{"compound": "Mg2Cd3Se2Te3", "space_group": "I-4m2", "method": "DFT-r2SCAN", "theoretical max. energy gap near EF [eV]": 1.628, "theoretical occupied-unoccupied gap [eV]": 1.628}
{"compound": "BiInMg (110)", "space_group": "F-43m", "system": "9.9 Å thick layer", "method": "DFT-r2SCAN", "surface formation energy [J/m2]": 0.48}
{"compound": "Pb3GeSn8S8Te2Se2", "space_group": "Cm", "method": "PET-MAD-S 1.6 (machine-learned potential)", "largest normal-mode wavenumber at the simulation cell's Brillouin-zone center [cm^-1]": 238.4}
{"compound": "Ge5SeSnTe5", "space_group": "P1", "system": "Ga_Ge (site 4 of 5), 1/10 substitution", "method": "DFT-r2SCAN", "remark": "doubtful: it includes the strain energy of another functional's geometry", "substitution energy [eV]": -0.25}
{"compound": "ScSe2", "system": "Zr substituting for Sc in a sheet, 1 in 12", "method": "r²SCAN+D3(BJ)", "valence band maximum below the vacuum level [eV]": 5.82}
{"compound": "ordered Hf0.5Zr0.5S0.5Se1.5", "space_group": "Cm", "system": "nanosheet, 1-layer-thick film", "method": "rev-vdW-DF2", "theoretical bandgap energy [eV]": 0.50}
{"compound": "B2GaRh5Sc2", "space_group": "P4/mbm", "system": "Ga_Rh^{×} (14-fold site), cell size N_atoms = 40", "method": "GAM", "density of electronic states g(E) within roughly 0.4 eV on either side of the Fermi level [states/eV per atom]": 0.357}
{"compound": "Ba2BiO6Yb", "space_group": "R-3", "system": "V_O^{×}, 30-atom cell, chemical potentials of the pure elements", "method": "DFT-r2SCAN", "remark": "doubtful", "formation energy [eV]": 2.40}
{"compound": "GeMoZr", "space_group": "Pnma", "method": "PET-OMat-S (machine-learned potential)", "formation energy from the elements [eV/atom]": -0.59}
{"compound": "Pb3S2Se4Sn3 (10-10)", "space_group": "P-3m1", "system": "10.9 Å thick layer", "method": "vdW-DF3-opt1", "valence band maximum below the vacuum level [eV]": 4.82}
{"compound": "Nb2WS5Se", "space_group": "Cm", "system": "sheet, 1 layer", "method": "HSE06+D3(BJ)", "remark": "doubtful: it includes the strain energy of another functional's geometry", "formation energy from the elements [eV/atom]": -0.95}
{"compound": "AuCu2Zn (100)", "space_group": "I-4m2", "system": "5.6 Å thick layer", "method": "DFT-HSE06", "E_vac − EF [eV]": 4.42}